Simulation summary

SnSi2Ge3 in Cmc21, #36
functional: LDA
energy relative to the composition-weighted average of SiGe and SnGe in their P63mc forms: 5.875 meV per atom